Calculated properties

Q: What does r2SCAN+rVV10 give for SiH2(NMe2)2 adsorbed on α-cristobalite SiO2(101) with 2.4 OSiMe3 and 2.4 OH per nm² (intact molecule, surface coverage 0.61 nm^-2) (remark: distant slab atoms move, so it may depend on the cell's size; one of several forms of this termination)?
A: The shortest H···N hydrogen-bond distance (surface O-H donor) is 1.71 Å, the largest Δd(Si-N) on adsorption is 0.036 Å and the largest Δd(C-N) on adsorption is 0.022 Å.